Computed values

Calculations on Cu2Ga2S3Se (space group C2) with DFT-PBEsol yield an E$_{form}$ of -0.6 eV per atom.
Calculations on Hf8C3N3 (space group C2/m) (C2/m order with 67% unlike pairs) with DFT-r2SCAN yield an E$_{form}$ of -1.4 eV per atom.
Calculations on Pb$_2$Si$_6$CGe$_7$ (space group P3m1, trigonal) with DFT-PBE (remark: doubtful: it includes the strain energy of another functional's geometry) yield an E$_{form}$ of 0.3 eV per atom.
With r2SCAN+SOC, we obtain for InYF$_6$ (space group P4/mmm, tetragonal) an E$_{form}$ of -3.6 eV per atom.
With DFT-PBEsol, we obtain for Ga$_2$Cr$_3$V$_3$ (space group Pmm2, orthorhombic) (remark: doubtful: it includes the strain energy of another functional's geometry) an E$_{form}$ of -0.1 eV per atom.
With DFT-PBE, we obtain for ZnMg$_3$O$_4$ (space group P4/mmm, tetragonal) an E$_{form}$ of -2.3 eV per atom.
With PBE+U, we obtain for MnFe$_2$Rb$_5$O$_6$ (space group I$\bar{4}$2d, tetragonal) an E$_{form}$ of -1.6 eV per atom.
Calculations on ZrV2SSe5 (space group P3m1) with PBE+D3(BJ) yield an E$_{form}$ of -0.9 eV per atom.
With PBEsol+D3, we obtain for post-perovskite Ga$_2$O$_3$ (remark: doubtful: it includes the strain energy of another functional's geometry) an E$_{form}$ of -1.8 eV per atom. Measurements on Ga2O3 (C2/m) find a formation enthalpy of -1080 kJ/mol (298 K).
With PBE+D3(BJ), we obtain for SnTiS$_3$Se (space group P3m1, trigonal) an E$_{form}$ of -0.9 eV per atom.
Calculations on GaBNP (space group P3m1, trigonal) with DFT-PBE yield an E$_{form}$ of -0.4 eV per atom.
Calculations on WTa (space group Cmmm, orthorhombic) with DFT-r2SCAN (remark: doubtful: it includes the strain energy of another functional's geometry) yield an E$_{form}$ of -0.1 eV per atom.